DFT results

- low-density non-crystalline InGaZnO₄ (mass density 4.75 g/cm³), O atom (bonded to 1 Ga and 3 Zn; to 1 Ga and 2 Zn without the defect; 2.44 Å from the defect) at an O vacancy holding one H (charge +1; as H on metal; the missing O was bonded to 2 Ga and 1 Zn; nearest metals Zn at 2.0 Å, Ga at 2.5 Å, Ga at 3.3 Å, In at 3.6 Å and In at 3.7 Å): HSE06 on r2SCAN geometries (remark: such values missed their lab check; a learned potential made the glass; includes a lasting rearrangement of the glass) electric quadrupole coupling constant C_Q of the O-17 nucleus 3.23 MHz